Calculated properties

Y2MgZn2 in P4/mbm by DFT (r2SCAN) → absorption cross section per unit volume of a small sphere in water from 400 to 700 nm 27 μm²/μm³, absorption cross section per unit volume of a small sphere in water from 700 to 1350 nm 7.2 μm²/μm³
AuInNb4 in Cmmm by DFT (r2SCAN) → absorption cross section per unit volume of a small sphere in water from 400 to 700 nm 12 μm²/μm³, absorption cross section per unit volume of a small sphere in water from 700 to 1350 nm 4.2 μm²/μm³
AlCuZn in Pnma by DFT (r2SCAN) → absorption cross section per unit volume of a small sphere in water from 400 to 700 nm 14 μm²/μm³, absorption cross section per unit volume of a small sphere in water from 700 to 1350 nm 3.5 μm²/μm³
FeRuSc in Imma by DFT (r2SCAN) → absorption cross section per unit volume of a small sphere in water from 400 to 700 nm 13 μm²/μm³, absorption cross section per unit volume of a small sphere in water from 700 to 1350 nm 3.5 μm²/μm³
CrAl2 in Pnma by DFT (r2SCAN) → absorption cross section per unit volume of a small sphere in water from 400 to 700 nm 14 μm²/μm³, absorption cross section per unit volume of a small sphere in water from 700 to 1350 nm 4.2 μm²/μm³
Ga4MgY in P-6m2 by DFT (r2SCAN) → absorption cross section per unit volume of a small sphere in water from 400 to 700 nm 9.9 μm²/μm³, absorption cross section per unit volume of a small sphere in water from 700 to 1350 nm 2.9 μm²/μm³
Ag6Ga3Sr2 in R-3c by DFT (r2SCAN) → absorption cross section per unit volume of a small sphere in water from 400 to 700 nm 19 μm²/μm³, absorption cross section per unit volume of a small sphere in water from 700 to 1350 nm 4.1 μm²/μm³
Al2Pd9Ti in P4/mmm by DFT (r2SCAN) → absorption cross section per unit volume of a small sphere in water from 400 to 700 nm 11 μm²/μm³, absorption cross section per unit volume of a small sphere in water from 700 to 1350 nm 3.3 μm²/μm³
GeAs in R3m by r2SCAN+rVV10 → absorption cross section per unit volume of a small sphere in water from 400 to 700 nm 2.9 μm²/μm³, absorption cross section per unit volume of a small sphere in water from 700 to 1350 nm 0.23 μm²/μm³
HgIn8 in I4/mmm by DFT (r2SCAN) → absorption cross section per unit volume of a small sphere in water from 400 to 700 nm 4.3 μm²/μm³, absorption cross section per unit volume of a small sphere in water from 700 to 1350 nm 1.2 μm²/μm³
AgAu4Bi in P6/mmm by DFT (r2SCAN) → absorption cross section per unit volume of a small sphere in water from 400 to 700 nm 21 μm²/μm³, absorption cross section per unit volume of a small sphere in water from 700 to 1350 nm 3.6 μm²/μm³
Lu3HgN in Pm-3m by DFT (r2SCAN) → absorption cross section per unit volume of a small sphere in water from 400 to 700 nm 12 μm²/μm³, absorption cross section per unit volume of a small sphere in water from 700 to 1350 nm 3.8 μm²/μm³